Si(110) slab with one H adsorbed on each Si atom of the top layer, reaction Mo(CO)6 → Mo(CO)5* + CO, surface cell area 1.25 nm², p = 10 Pa; transition-state theory on ωB97M-V//r2SCAN+rVV10 (remark: r2SCAN+rVV10 missed its lab check on sticking probabilities); base-10 logarithm of the per-site net rate in s⁻¹ at 150 °C, assuming no competing reactions -12.2; base-10 logarithm of the per-site net rate in s⁻¹ at 250 °C, assuming no competing reactions -9.8; base-10 logarithm of the per-site net rate in s⁻¹ at 350 °C, assuming no competing reactions -8.1; base-10 logarithm of the per-site net rate in s⁻¹ at 450 °C, assuming no competing reactions -6.8
bare Cu(111) surface, reaction [C7H8N]* + Ru(EtCp)2 → EtCp* + [C7H8N]Ru(EtCp) (Ru(EtCp)2 = bis(ethylcyclopentadienyl)ruthenium) at a full inhibitor layer of p-toluidine (bound by toluidine → C7H8N* + ½ H2; 4.0 per nm²), surface cell area 1.48 nm², p = 10 Pa; transition-state theory on rev-vdW-DF2//r2SCAN+rVV10 (remark: not checked against measurements; a higher saddle may lie on the way; a surface atom is drawn up, over an unknown barrier; an inhibitor lifts off the surface, over an unknown barrier; from a constrained structure, not a true saddle; the products lie above the transition state; with estimated vibrations); base-10 logarithm of the per-site net rate in s⁻¹ at 150 °C, assuming no competing reactions -43.7; base-10 logarithm of the per-site net rate in s⁻¹ at 250 °C, assuming no competing reactions -34.8; base-10 logarithm of the per-site net rate in s⁻¹ at 350 °C, assuming no competing reactions -28.9
Si0.5Ge0.5(100) surface in which each Si–Ge dimer has OH on Si and H on Ge, with the OH alternating between the two sides of the row, reaction O-H* + MoO2Cl2 → O-MoO2Cl* + HCl at a full inhibitor layer of (dimethylamino)trimethylsilane (bound by SiMe3(NMe2) + H* → SiC3H9* + C2H7N; 3.3 per nm²), less one molecule per cell,, surface cell area 1.22 nm², p = 10 Pa; transition-state theory on rev-vdW-DF2//r2SCAN+rVV10 (remark: not checked against measurements; one random arrangement of the alloy; with estimated vibrations); base-10 logarithm of the per-site net rate in s⁻¹ at 250 °C, assuming no competing reactions -0.4; base-10 logarithm of the per-site net rate in s⁻¹ at 400 °C, assuming no competing reactions -0.5; base-10 logarithm of the per-site net rate in s⁻¹ at 550 °C, assuming no competing reactions -0.6
amorphous Ta2O5 at an OH density of 4.7 per nm² on which Ru(dmpd)2 has reacted with a surface O-H* to give O-Ru(dmpd)* and Hdmpd, reaction Ru(dmpd)* + H2 → RuH(dmpd)* + H* (with that H on an atom that held the fragment), surface cell area 1.27 nm², p = 10 Pa; transition-state theory on r2SCAN+rVV10 (remark: not checked against measurements; a lower path may exist; an unconfirmed saddle; one patch of a glass that a learned potential made; the adsorbed and transition states count from slightly different forms of the surface; the precursor's own reaction is doubtful; the product can fall back, so it assumes a further step that takes 1 s; the slab has a lower form; with estimated vibrations); base-10 logarithm of the per-site net rate in s⁻¹ at 150 °C, assuming no competing reactions -19.3; base-10 logarithm of the per-site net rate in s⁻¹ at 250 °C, assuming no competing reactions -17.5; base-10 logarithm of the per-site net rate in s⁻¹ at 350 °C, assuming no competing reactions -16.3; base-10 logarithm of the per-site net rate in s⁻¹ at 450 °C, assuming no competing reactions -15.5
α-cristobalite SiO2(101) with 4.9 single silanols per nm², reaction O-H* + Ru(tmm)(CO)3 → O-Ru(CO)3(tmm·H)* (Ru(tmm)(CO)3 = tricarbonyl(trimethylenemethane)ruthenium), 1.63 nm² cell, gas at 10 Pa; transition-state theory on r2SCAN+rVV10 (remark: this method missed its lab check on sticking probabilities; the product can fall back, so it assumes a further step that takes 1 s; the saddle may be that of another motion); base-10 logarithm of the per-site net rate in s⁻¹ at 150 °C, assuming no competing reactions -7.7; base-10 logarithm of the per-site net rate in s⁻¹ at 250 °C, assuming no competing reactions -8.1; base-10 logarithm of the per-site net rate in s⁻¹ at 350 °C, assuming no competing reactions -9.0; base-10 logarithm of the per-site net rate in s⁻¹ at 450 °C, assuming no competing reactions -9.7
bare Mo(110) surface, reaction [C4H11O3Si]H* + MoCl5 → [C4H11O3Si]MoCl4* + HCl at a full inhibitor layer of butyltrihydroxysilane (bound by Si(nBu)(OH)3 → SiC4H11O3* + ½ H2; 5.2 per nm²), surface cell area 1.54 nm², p = 10 Pa; transition-state theory on optB88-vdW//r2SCAN+rVV10 (remark: not checked against measurements; a product has no bond to the surface, and might desorb; an unconfirmed saddle; each molecule is taken to wait as the bound ion; the adsorbed precursor is ionized, so this holds only at about one per cell; the reference layer relaxed to a lower form; with estimated vibrations); base-10 logarithm of the per-site net rate in s⁻¹ at 250 °C, assuming no competing reactions -3.0; base-10 logarithm of the per-site net rate in s⁻¹ at 400 °C, assuming no competing reactions -1.2; base-10 logarithm of the per-site net rate in s⁻¹ at 550 °C, assuming no competing reactions -1.1
clean TiN(100) surface, reaction [C6H5O3P]H* + MoCl5 → [C6H5O3P]MoCl4* + HCl at a full inhibitor layer of phenylphosphonic acid (bound by PhPO3H2 → PC6H6O3* + ½ H2; 4.5 per nm²), less one molecule per cell,, surface cell area 1.78 nm², p = 10 Pa; transition-state theory on optB88-vdW//r2SCAN+rVV10 (remark: not checked against measurements; an unconfirmed saddle; each molecule is taken to wait as the bound ion; the adsorbed precursor is ionized, so this holds only at about one per cell; with estimated vibrations); base-10 logarithm of the per-site net rate in s⁻¹ at 250 °C, assuming no competing reactions -9.8; base-10 logarithm of the per-site net rate in s⁻¹ at 400 °C, assuming no competing reactions -5.3; base-10 logarithm of the per-site net rate in s⁻¹ at 550 °C, assuming no competing reactions -4.0
amorphous HfO2 with 6.7 OH per nm², reaction C3H4F3S* + H* → CF3C2H4SH at a full inhibitor layer of CF3C2H4SH (bound by CF3C2H4SH + OH* → C3H4SF3* + H2O; 3.3 per nm²), 1.19 nm² cell; transition-state theory on rev-vdW-DF2//r2SCAN+rVV10 (remark: r2SCAN+rVV10 missed its lab check on layers' densities and losses; no saddle was found; one patch of a glass that a learned potential made; the loss may only thin the layer); base-10 logarithm of the per-site net rate in s⁻¹ at 150 °C, assuming no competing reactions -6.1; base-10 logarithm of the per-site net rate in s⁻¹ at 250 °C, assuming no competing reactions -1.4; base-10 logarithm of the per-site net rate in s⁻¹ at 350 °C, assuming no competing reactions 1.8; base-10 logarithm of the per-site net rate in s⁻¹ at 450 °C, assuming no competing reactions 4.1